ordered Si0.5Ge0.5 (space group R-3m), ε_biax = -1% in the (0001) plane
functional: SevenNet-l3i5 (machine-learned potential)
energy difference ΔE with respect to the unstrained lattice: 2.282 meV atom⁻¹
direction-averaged in-plane stress σip (positive for tension): -1.694 GPa

ordered Ta0.5Nb0.5W (space group P2/m), -3% [100] uniaxial strain
functional: PET-MAD-S 1.6 (machine-learned potential)
energy difference ΔE with respect to the unstrained lattice: 10.98 meV atom⁻¹
longitudinal stress in uniaxial tension (+) or compression (−): -7.272 GPa

SnSi5C6 (space group C2), ε_biax = +1.6% in the (100) plane
functional: SevenNet-0 (machine-learned potential)
energy difference ΔE with respect to the unstrained lattice: 7.715 meV atom⁻¹
direction-averaged in-plane stress σip (positive for tension): 6.711 GPa

Sn2HfGeN4 (space group Cm), +3.6% shear strain between [100] and [010]
functional: DFT-PBE
energy difference ΔE with respect to the unstrained lattice: 2.982 meV atom⁻¹
τ: 1.683 GPa